| Formula | Space group | Theory | Result |
|---|---|---|---|
| CeOsPN | #129 | DFT-r2SCAN | minimum eigenvalue of the electron-phonon resistivity tensor ρ$_e$-ph at 300 K 19.01 μΩ-cm; electrical resistivity anisotropy ratio (max/min) 148.24; ρ$_{ph}$(77 K) from Ziman's formula with r2SCAN 4.59 μΩ-cm; phonon-limited temperature coefficient of resistivity α (r2SCAN, 300 K) 0.37 % per K; τ$_{Drude}$ (300 K, r2SCAN) 24.1 fs; ħω_p (r²SCAN) 2.67 eV |
| WGaAl$_4$ | #182 | DFT-PBEsol | minimum eigenvalue of the electron-phonon resistivity tensor ρ$_e$-ph at 300 K 7.99 μΩ-cm; electrical resistivity anisotropy ratio (max/min) 2.29; Ziman resistivity ρ$_e$-ph at T = 77 K 1.08 μΩ-cm; temperature coefficient of resistivity (TCR) due to electron-phonon scattering at 300 K 0.398 % per K; Drude relaxation time at 300 K 32.9 fs; ħω_p (PBEsol) 3.89 eV |
| Ta2Te | P4/nmm | DFT-PBEsol | minimum eigenvalue of the electron-phonon resistivity tensor ρ$_e$-ph at 300 K 115.98 μΩ-cm; electrical resistivity anisotropy ratio (max/min) 2.29; Ziman resistivity ρ$_e$-ph at T = 77 K 27.61 μΩ-cm; temperature coefficient of resistivity (TCR) due to electron-phonon scattering at 300 K 0.35 % per K; Drude relaxation time at 300 K 5.4 fs; ħω_p (PBEsol) 2.52 eV |
| ScWTcOs | #216 | DFT-PBEsol | minimum eigenvalue of the electron-phonon resistivity tensor ρ$_e$-ph at 300 K 8.45 μΩ-cm; electrical resistivity anisotropy ratio (max/min) 1.00; Ziman resistivity ρ$_e$-ph at T = 77 K 1.07 μΩ-cm; temperature coefficient of resistivity (TCR) due to electron-phonon scattering at 300 K 0.375 % per K; Drude relaxation time at 300 K 46.8 fs; ħω_p (PBEsol) 3.52 eV |
| NiCuSb$_2$ | #164 | DFT-r2SCAN | minimum eigenvalue of the electron-phonon resistivity tensor ρ$_e$-ph at 300 K 7.96 μΩ-cm; electrical resistivity anisotropy ratio (max/min) 1.71; ρ$_{ph}$(77 K) from Ziman's formula with r2SCAN 1.69 μΩ-cm; phonon-limited temperature coefficient of resistivity α (r2SCAN, 300 K) 0.35 % per K; τ$_{Drude}$ (300 K, r2SCAN) 13.6 fs; ħω_p (r²SCAN) 6.23 eV |
| NaGa$_2$Al$_2$ | #139 | DFT-r2SCAN | minimum eigenvalue of the electron-phonon resistivity tensor ρ$_e$-ph at 300 K 6.65 μΩ-cm; electrical resistivity anisotropy ratio (max/min) 4.06; ρ$_{ph}$(77 K) from Ziman's formula with r2SCAN 1.15 μΩ-cm; phonon-limited temperature coefficient of resistivity α (r2SCAN, 300 K) 0.38 % per K; τ$_{Drude}$ (300 K, r2SCAN) 20.3 fs; ħω_p (r²SCAN) 5.21 eV |
| ReB2-type tungsten diboride | - | DFT-r2SCAN | minimum eigenvalue of the electron-phonon resistivity tensor ρ$_e$-ph at 300 K 6.30 μΩ-cm; electrical resistivity anisotropy ratio (max/min) 2.51; ρ$_{ph}$(77 K) from Ziman's formula with r2SCAN 0.99 μΩ-cm; phonon-limited temperature coefficient of resistivity α (r2SCAN, 300 K) 0.47 % per K; τ$_{Drude}$ (300 K, r2SCAN) 37.7 fs; ħω_p (r²SCAN) 3.51 eV |
| NiPdZn$_2$ | #123 | DFT-r2SCAN | minimum eigenvalue of the electron-phonon resistivity tensor ρ$_e$-ph at 300 K 2.78 μΩ-cm; electrical resistivity anisotropy ratio (max/min) 2.00; ρ$_{ph}$(77 K) from Ziman's formula with r2SCAN 0.72 μΩ-cm; phonon-limited temperature coefficient of resistivity α (r2SCAN, 300 K) 0.36 % per K; τ$_{Drude}$ (300 K, r2SCAN) 26.5 fs; ħω_p (r²SCAN) 6.66 eV |
| LiPt$_2$In | #139 | DFT-PBEsol | minimum eigenvalue of the electron-phonon resistivity tensor ρ$_e$-ph at 300 K 3.14 μΩ-cm; electrical resistivity anisotropy ratio (max/min) 1.58; Ziman resistivity ρ$_e$-ph at T = 77 K 0.78 μΩ-cm; temperature coefficient of resistivity (TCR) due to electron-phonon scattering at 300 K 0.357 % per K; Drude relaxation time at 300 K 23.1 fs; ħω_p (PBEsol) 7.14 eV |
| KHgBi | #216 | DFT-PBEsol | minimum eigenvalue of the electron-phonon resistivity tensor ρ$_e$-ph at 300 K 56.50 μΩ-cm; electrical resistivity anisotropy ratio (max/min) 1.00; Ziman resistivity ρ$_e$-ph at T = 77 K 13.18 μΩ-cm; temperature coefficient of resistivity (TCR) due to electron-phonon scattering at 300 K 0.34 % per K; Drude relaxation time at 300 K 22.9 fs; ħω_p (PBEsol) 1.94 eV |
| NbTc$_2$Ge | #225 | DFT-PBEsol | minimum eigenvalue of the electron-phonon resistivity tensor ρ$_e$-ph at 300 K 15.94 μΩ-cm; electrical resistivity anisotropy ratio (max/min) 1.00; Ziman resistivity ρ$_e$-ph at T = 77 K 2.08 μΩ-cm; temperature coefficient of resistivity (TCR) due to electron-phonon scattering at 300 K 0.371 % per K; Drude relaxation time at 300 K 15.9 fs; ħω_p (PBEsol) 4.39 eV |
| hexagonal zirconium monophosphide | - | DFT-PBEsol | minimum eigenvalue of the electron-phonon resistivity tensor ρ$_e$-ph at 300 K 21.79 μΩ-cm; electrical resistivity anisotropy ratio (max/min) 1.55; Ziman resistivity ρ$_e$-ph at T = 77 K 2.73 μΩ-cm; temperature coefficient of resistivity (TCR) due to electron-phonon scattering at 300 K 0.39 % per K; Drude relaxation time at 300 K 20.4 fs; ħω_p (PBEsol) 3.12 eV |
| CaAg | Cmcm | DFT-r2SCAN | minimum eigenvalue of the electron-phonon resistivity tensor ρ$_e$-ph at 300 K 7.42 μΩ-cm; electrical resistivity anisotropy ratio (max/min) 2.03; ρ$_{ph}$(77 K) from Ziman's formula with r2SCAN 2.19 μΩ-cm; phonon-limited temperature coefficient of resistivity α (r2SCAN, 300 K) 0.35 % per K; τ$_{Drude}$ (300 K, r2SCAN) 17.5 fs; ħω_p (r²SCAN) 5.06 eV |
| Nb$_5$Mo$_2$Re | #123 | DFT-PBEsol | minimum eigenvalue of the electron-phonon resistivity tensor ρ$_e$-ph at 300 K 6.25 μΩ-cm; electrical resistivity anisotropy ratio (max/min) 1.86; line resistivity at 8 nm linewidth and 300 K (square cross-section) 14.7 μΩ-cm |
| PdBi | #194 | DFT-r2SCAN | minimum eigenvalue of the electron-phonon resistivity tensor ρ$_e$-ph at 300 K 10.39 μΩ-cm |
| ScNi$_2$Si$_2$ | #139 | DFT-PBEsol | minimum eigenvalue of the electron-phonon resistivity tensor ρ$_e$-ph at 300 K 10.62 μΩ-cm; electrical resistivity anisotropy ratio (max/min) 1.85; Ziman resistivity ρ$_e$-ph at T = 77 K 1.93 μΩ-cm; temperature coefficient of resistivity (TCR) due to electron-phonon scattering at 300 K 0.39 % per K; Drude relaxation time at 300 K 12.5 fs; ħω_p (PBEsol) 5.06 eV |
| Li$_2$PtH$_2$ | #71 | DFT-r2SCAN | minimum eigenvalue of the electron-phonon resistivity tensor ρ$_e$-ph at 300 K 2.66 μΩ-cm; electrical resistivity anisotropy ratio (max/min) 42.35; ρ$_{ph}$(77 K) from Ziman's formula with r2SCAN 0.71 μΩ-cm; phonon-limited temperature coefficient of resistivity α (r2SCAN, 300 K) 0.45 % per K; τ$_{Drude}$ (300 K, r2SCAN) 49.6 fs; ħω_p (r²SCAN) 4.42 eV |
| LiBaAuSb2 | P4/nmm | DFT-PBEsol | minimum eigenvalue of the electron-phonon resistivity tensor ρ$_e$-ph at 300 K 28.89 μΩ-cm; electrical resistivity anisotropy ratio (max/min) 5.57; Ziman resistivity ρ$_e$-ph at T = 77 K 8.37 μΩ-cm; temperature coefficient of resistivity (TCR) due to electron-phonon scattering at 300 K 0.35 % per K; Drude relaxation time at 300 K 9.5 fs; ħω_p (PBEsol) 3.61 eV |
| C15 CeOs$_2$ | - | DFT-PBEsol | minimum eigenvalue of the electron-phonon resistivity tensor ρ$_e$-ph at 300 K 95.46 μΩ-cm; electrical resistivity anisotropy ratio (max/min) 1.00; Ziman resistivity ρ$_e$-ph at T = 77 K 20.35 μΩ-cm; temperature coefficient of resistivity (TCR) due to electron-phonon scattering at 300 K 0.34 % per K; Drude relaxation time at 300 K 11.9 fs; ħω_p (PBEsol) 2.08 eV |
| Na$_4$AlGe | #129 | DFT-r2SCAN | minimum eigenvalue of the electron-phonon resistivity tensor ρ$_e$-ph at 300 K 8.63 μΩ-cm; electrical resistivity anisotropy ratio (max/min) 21.24; ρ$_{ph}$(77 K) from Ziman's formula with r2SCAN 2.53 μΩ-cm; phonon-limited temperature coefficient of resistivity α (r2SCAN, 300 K) 0.348 % per K; τ$_{Drude}$ (300 K, r2SCAN) 32.7 fs; ħω_p (r²SCAN) 3.44 eV |
| LaNi$_2$Al$_5$ | #71 | DFT-r2SCAN | minimum eigenvalue of the electron-phonon resistivity tensor ρ$_e$-ph at 300 K 9.22 μΩ-cm; electrical resistivity anisotropy ratio (max/min) 1.56; ρ$_{ph}$(77 K) from Ziman's formula with r2SCAN 1.47 μΩ-cm; phonon-limited temperature coefficient of resistivity α (r2SCAN, 300 K) 0.381 % per K; τ$_{Drude}$ (300 K, r2SCAN) 18.1 fs; ħω_p (r²SCAN) 4.88 eV |
| pyrite-type RhSe2 | Pa-3 | DFT-PBEsol | minimum eigenvalue of the electron-phonon resistivity tensor ρ$_e$-ph at 300 K 58.97 μΩ-cm; electrical resistivity anisotropy ratio (max/min) 1.00; Ziman resistivity ρ$_e$-ph at T = 77 K 10.29 μΩ-cm; temperature coefficient of resistivity (TCR) due to electron-phonon scattering at 300 K 0.36 % per K; Drude relaxation time at 300 K 4.9 fs; ħω_p (PBEsol) 4.10 eV |
| NiPtZn2 | I4/mmm | DFT-PBEsol | minimum eigenvalue of the electron-phonon resistivity tensor ρ$_e$-ph at 300 K 2.59 μΩ-cm; electrical resistivity anisotropy ratio (max/min) 1.90; Ziman resistivity ρ$_e$-ph at T = 77 K 0.65 μΩ-cm; temperature coefficient of resistivity (TCR) due to electron-phonon scattering at 300 K 0.36 % per K; Drude relaxation time at 300 K 29.2 fs; ħω_p (PBEsol) 6.66 eV |
| ThIrAu | I4/mmm | DFT-PBEsol | minimum eigenvalue of the electron-phonon resistivity tensor ρ$_e$-ph at 300 K 7.06 μΩ-cm; electrical resistivity anisotropy ratio (max/min) 1.68; Ziman resistivity ρ$_e$-ph at T = 77 K 1.64 μΩ-cm; temperature coefficient of resistivity (TCR) due to electron-phonon scattering at 300 K 0.35 % per K; Drude relaxation time at 300 K 25.9 fs; ħω_p (PBEsol) 4.82 eV |
| Pd$_4$AgCdP | #123 | DFT-PBEsol | minimum eigenvalue of the electron-phonon resistivity tensor ρ$_e$-ph at 300 K 9.56 μΩ-cm; electrical resistivity anisotropy ratio (max/min) 1.31; Ziman resistivity ρ$_e$-ph at T = 77 K 1.89 μΩ-cm; temperature coefficient of resistivity (TCR) due to electron-phonon scattering at 300 K 0.36 % per K; Drude relaxation time at 300 K 27.5 fs; ħω_p (PBEsol) 3.96 eV |
| Pd$_5$InSe | #123 | DFT-PBEsol | minimum eigenvalue of the electron-phonon resistivity tensor ρ$_e$-ph at 300 K 19.18 μΩ-cm; electrical resistivity anisotropy ratio (max/min) 1.35; Ziman resistivity ρ$_e$-ph at T = 77 K 4.24 μΩ-cm; temperature coefficient of resistivity (TCR) due to electron-phonon scattering at 300 K 0.35 % per K; Drude relaxation time at 300 K 16.2 fs; ħω_p (PBEsol) 3.61 eV |
| GaZr$_2$GeTe$_2$ | #115 | DFT-PBEsol | minimum eigenvalue of the electron-phonon resistivity tensor ρ$_e$-ph at 300 K 16.15 μΩ-cm; electrical resistivity anisotropy ratio (max/min) 2.85; Ziman resistivity ρ$_e$-ph at T = 77 K 3.09 μΩ-cm; temperature coefficient of resistivity (TCR) due to electron-phonon scattering at 300 K 0.36 % per K; Drude relaxation time at 300 K 20.9 fs; ħω_p (PBEsol) 3.37 eV |
| SrMg$_4$Zn | #63 | DFT-r2SCAN | minimum eigenvalue of the electron-phonon resistivity tensor ρ$_e$-ph at 300 K 7.01 μΩ-cm; electrical resistivity anisotropy ratio (max/min) 7.62; ρ$_{ph}$(77 K) from Ziman's formula with r2SCAN 1.75 μΩ-cm; phonon-limited temperature coefficient of resistivity α (r2SCAN, 300 K) 0.359 % per K; τ$_{Drude}$ (300 K, r2SCAN) 20.0 fs; ħω_p (r²SCAN) 4.85 eV |
| Fe$_3$Ge | #225 | DFT-PBEsol | minimum eigenvalue of the electron-phonon resistivity tensor ρ$_e$-ph at 300 K 11.14 μΩ-cm; average phonon-limited current spin polarization 60 %; magnitude of the average transport spin polarization (electron–phonon scattering only) 60 %; largest phonon-limited transport spin polarisation along any direction 60 % |
| B11 TiAu | #129 | DFT-PBEsol | minimum eigenvalue of the electron-phonon resistivity tensor ρ$_e$-ph at 300 K 12.45 μΩ-cm; electrical resistivity anisotropy ratio (max/min) 2.38; Ziman resistivity ρ$_e$-ph at T = 77 K 2.29 μΩ-cm; temperature coefficient of resistivity (TCR) due to electron-phonon scattering at 300 K 0.371 % per K; Drude relaxation time at 300 K 19.7 fs; ħω_p (PBEsol) 4.01 eV |
| Nb$_3$PdAu | #107 | DFT-r2SCAN | minimum eigenvalue of the electron-phonon resistivity tensor ρ$_e$-ph at 300 K 18.57 μΩ-cm; electrical resistivity anisotropy ratio (max/min) 1.91; ρ$_{ph}$(77 K) from Ziman's formula with r2SCAN 3.53 μΩ-cm; phonon-limited temperature coefficient of resistivity α (r2SCAN, 300 K) 0.36 % per K; τ$_{Drude}$ (300 K, r2SCAN) 12.6 fs; ħω_p (r²SCAN) 4.19 eV |
| Ni3Pd3Ge2Si | P-62m | DFT-PBEsol | minimum eigenvalue of the electron-phonon resistivity tensor ρ$_e$-ph at 300 K 16.08 μΩ-cm; electrical resistivity anisotropy ratio (max/min) 1.13; Ziman resistivity ρ$_e$-ph at T = 77 K 3.00 μΩ-cm; temperature coefficient of resistivity (TCR) due to electron-phonon scattering at 300 K 0.36 % per K; Drude relaxation time at 300 K 19.3 fs; ħω_p (PBEsol) 3.82 eV |